Calculated properties

Calculations on the second intermediate in the aqueous cleavage of the Si-N bond of Si(NH2)(OH)2-NHSiH3 (a cluster model of silicon nitride) by OH⁻ with N(CH3)4⁺ (3 further explicit waters, etchant at 1 mol/L, its parts already together, associative path; at this point: adduct) with B3LYP-D4/C-PCM yield a Si–N distance to the leaving group of 1.748 Å.

Calculations on N$_{2}$H$_{4}$(ads) → NH$_{2}$NH(ads) + H(ads) on Ir(211) at a F precoverage of 12.8 nm⁻² (simulation cell of 1.09 nm² in the surface plane) with harmonic transition-state theory on rev-vdW-DF2 (remark: this method missed its lab check on clean surfaces' barriers; the layer rearranges into a higher form than its reference, and a lower one may exist) yield a log10(k$_{f}$/s⁻¹) at 200 °C of -3.1, a log10(k$_{f}$/s⁻¹) at 300 °C of -0.2 and a log10(k$_{f}$/s⁻¹) at 400 °C of 1.8.